NaLiBa2P2 (sodium lithium barium phosphide) (P-62m) | PBE+D3(BJ) | CBM effective mass 0.31 m₀
AgInI2 (silver indium iodide), sheet, uniaxially strained by -1.6% along a shortest lattice vector | PBE (remark: doubtful: the k-points may have missed a band edge, or a crossing of bands) | CBM effective mass 0.61 m₀
Li2TiMoO6 (lithium titanium molybdenum oxide) (R3), +3% (11-20) biaxial strain | PBEsol (remark: doubtful) | CBM effective mass 1.85 m₀
cubic perovskite F3RbZn, +1.5% (111) biaxial strain | r2SCAN+D3(BJ) | CBM effective mass 0.44 m₀